Computed values

[r²SCAN] TaSi2 (tantalum silicide) in P3_212, Si-site Mo (Mo(Si)), 1 in 18: DOS near EF (about ±0.4 eV) = 0.328 states/eV per atom
[HSE06+D3(BJ)] TaMoS3Se in Cm, I substituting for S (site 1 of 3), 1 in 18: DOS near EF (about ±0.4 eV) = 0.322 states/eV per atom
[GGA-PBEsol] intermetallic Au2CuIn2Sn in P-4m2, In-site Cd (Cd(In)) (4-fold site), 1 in 8: DOS near EF (about ±0.4 eV) = 0.369 states/eV per atom
[HSE] LaYAuSi3 (lanthanum yttrium gold silicide) in Fmmm: DOS near EF (about ±0.4 eV) = 0.275 states/eV per atom
[HSE] intermetallic Nb2Mo4IrAl in Pm: DOS near EF (about ±0.4 eV) = 0.787 states/eV per atom
[HISS] intermetallic Ta2Nb2Cr3 in P3m1: DOS near EF (about ±0.4 eV) = 0.550 states/eV per atom, alloy formation enthalpy from the P6/mmm parent compounds Ta4Cr3 and Nb4Cr3 = 0.596 meV per atom
[GFN1-xTB (tight binding)] ZrS (zirconium sulfide) in P4/nmm: DOS near EF (about ±0.4 eV) = 3.296 states/eV per atom
[LDA] phi-AgIn2 in I4/mcm, Ni substituting for In, 1 in 16: DOS near EF (about ±0.4 eV) = 0.407 states/eV per atom
[AM05] NbS (niobium sulfide) in P-6m2, S-site Se (Se(S)), 12.5% Se (remark: doubtful: the cells may differ in a second way, such as a distortion that only some of them made, so their differences needn't come from the stated change): DOS near EF (about ±0.4 eV) = 0.571 states/eV per atom
[GGA-PBEsol] Ca2Cu2AsSb in P-6m2, neutral interstitial As (As(i)), 24-atom cell: DOS near EF (about ±0.4 eV) = 0.270 states/eV per atom
[GGA-PBEsol] Co3NiSi2 (cobalt nickel silicide) in Pmn2_1, Co-site Ir (Ir(Co)) (site 2 of 3), 1 in 12: DOS near EF (about ±0.4 eV) = 0.791 states/eV per atom, near-EF spin polarization = -17.54 %, net spin magnetic moment per cell = 5.328 μ_B, highest spin magnetic moment among all atomic sites = 0.576 μ_B
[optB86b-vdW] Bi3AsSe2 in C2/c, neutral Bi vacancy (site 2 of 2), 36-atom cell (remark: doubtful: the cells may differ in a second way, such as a distortion that only some of them made, so their differences needn't come from the stated change): DOS near EF (about ±0.4 eV) = 0.382 states/eV per atom
[BEEF-vdW] CsKPt2O4 (cesium potassium platinum oxide) in Pm, Cs-site Ba (Ba(Cs)), 1 in 4: DOS near EF (about ±0.4 eV) = 0.534 states/eV per atom
[r²SCAN] Y4Ir7Ge6 (yttrium iridium germanide) in Im-3m, neutral Ir on the Y site (Ir(Y)), 34-atom cell: DOS near EF (about ±0.4 eV) = 0.419 states/eV per atom
[HSE] intermetallic Ti2Ir3Rh3 in P-6m2: DOS near EF (about ±0.4 eV) = 0.558 states/eV per atom
[r²SCAN] AuBiAs (gold bismuth arsenide) in P2_13: DOS near EF (about ±0.4 eV) = 0.417 states/eV per atom